Computed values

polar orthorhombic (Pca21) HfO<sub>2</sub> with Gd on 12.5% of the cation sites and compensating vacancies on 3.12% of the O sites, (111) film at -2% biaxial strain, one quasi-random Hf28Gd4O62 cell
functional: r²SCAN
remark: not checked against measurements
cell length a: 5.223 angstrom
b: 5.052 angstrom
unit-cell edge c: 5.118 angstrom

polar orthorhombic Hf<sub>0.5</sub>Zr<sub>0.5</sub>O<sub>2</sub> with Ce substituting for 6.25% of the cations, (111) film at +1% biaxial strain, one quasi-random Hf15Zr15Ce2O64 cell
functional: r²SCAN+rVV10
remark: not checked against measurements
cell length a: 5.290 angstrom
b: 5.092 angstrom
unit-cell edge c: 5.110 angstrom